Computed values

We ran r2SCAN+rVV10 on amorphous Se$_{62}$Sb$_{31}$Ge$_7$ (remark: a learned potential made the glass) and found that its specific heat capacity in the harmonic approximation at 100 K is 0.203 J/(g K), its specific heat capacity in the harmonic approximation at 150 K is 0.235 J/(g K), its specific heat capacity in the harmonic approximation at 200 K is 0.249 J/(g K), its specific heat capacity in the harmonic approximation at 250 K is 0.257 J/(g K), its specific heat capacity in the harmonic approximation at 300 K is 0.261 J/(g K) and its specific heat capacity in the harmonic approximation at 400 K is 0.266 J/(g K).
We ran r2SCAN with HSE06's shift on amorphous Ge17Si14Sb5Te64 (remark: a learned potential made the glass) and found that its index of refraction (n) for 1550 nm light is 3.766.
When amorphous B$_2$O$_3$-P$_2$O$_5$-Al$_2$O$_3$ (molar ratio 59:23:18) is calculated with r2SCAN+rVV10 (remark: a learned potential made the glass), the volumetric mass density is 2.17 g cm⁻³.
We ran r2SCAN+rVV10 on amorphous Zr93Y7 oxide (remark: a learned potential made the glass; this method failed its lab check; its conductivities tend to be low) and found that its Allen–Feldman thermal conductivity κ$_{AF}$ at 300 K is 1.07 W/mK and its thermal diffusivity (300 K) is 0.420 mm²/s.